Calculated properties

AgGaAl₅ (P4/mmm), neutral Al self-interstitial, 28-atom host supercell, chemical potentials taken from the elemental phases / DFT-PBEsol / defect formation energy: -0.2 eV
Nb₂TiC₃ (C2/m), neutral Nb monovacancy (site 3 of 3), 36-atom host supercell, chemical potentials taken from the elemental phases / TM (remark: doubtful: it includes the strain energy of another functional's geometry) / defect formation energy: 6.0 eV
Ba₂SrTi₃O₉ (Cmm2), neutral Ba monovacancy, 30-atom host supercell, chemical potentials taken from the elemental phases / DFT-PBEsol / defect formation energy: 8.9 eV
Si2C3 (Cm), neutral Si vacancy (site 4 of 4), 50-atom cell, Si-rich / revTPSS (remark: doubtful: it includes the strain energy of another functional's geometry) / defect formation energy: 4.9 eV